Simulation summary

Task: estimate the PBEsol result for the band of the antisymmetric N-C stretch of CH3 bonded to N (mixed with the rock of CH3 bonded to N; 2 modes per cell) at the reacting site after the step O-SiMe3* + Sn(NMe2)4 → O-Sn(NMe2)3* + SiMe3(NMe2) (earlier: SiMe3(NMe2) binds at O-H and loses NMe2 as HNMe2) on α-cristobalite SiO2(101) with 4.9 single silanols per nm² (1.6 nm² cell) (remark: the product may have lower forms).
Answer: avg. bond length (stretching bonds) 1.455 Å

Q: What does rev-vdW-DF2 give for the band of the Si-Si stretch of SiH bonded to two Cl and Si (mixed with the motion of the slab's own bonds; symmetric Si-Cl stretch of Cl bonded to Si; one mode per cell) at the reacting site after the step SiHCl3(g) → SiHCl2* + Cl* (at two neighbouring top atoms (bare Si and bare Si)) on (111)-oriented silicon with hydrogen surface termination outside the reaction site (1.2 nm² surface cell) (remark: the product may have lower forms)?
A: The avg. bond length (stretching bonds) is 2.359 Å.

Q: What does r²SCAN+rVV10 give for the band of the N-H stretch of hydrogen-bonded NH2 bonded to Hf and Si (the lower in wavenumber of 2 such; one mode per cell) at the reacting site after the step N-HfCl(NH2)2* + NH3 → N-Hf(NH2)3* + HCl (earlier: HfCl4 binds at N-H and loses Cl as HCl, then NH3 replaces the grafted group's Cl with NH2, releasing HCl (twice)) on (0001)-oriented β-Si3N4 with 6.0 NH2 and 6.0 NH surface species per nm² (1.5 nm² surface cell) (remark: the product may have lower forms)?
A: The avg. bond length (stretching bonds) is 1.030 Å, the Cartesian spring constant between the bonded atoms along the internuclear axis is 34.5 eV/Å² and the H···N hydrogen bond distance is 2.08 Å.

Task: estimate the PBEsol result for the band of the antisymmetric Hf-Cl stretch of Cl bonded to Hf (one mode per cell) at the reacting site after the step O-H* + O-HfCl3* → (O)2HfCl2* + HCl (earlier: HfCl4 binds at O-H and loses Cl as HCl) on amorphous InGaZnO4 with 6.9 OH per nm² (1.2 nm² cell) (remark: one small patch, and a learned potential made the glass; the product may have lower forms).
Answer: avg. bond length (stretching bonds) 2.345 Å